| Formula | Symmetry | Case | Theory | Calculated minimum direct band gap [eV] |
|---|---|---|---|---|
| InAl2As2Sb | No. 119 | (100) facet, slab thickness = 4.2 Å | LDA | 1.445 |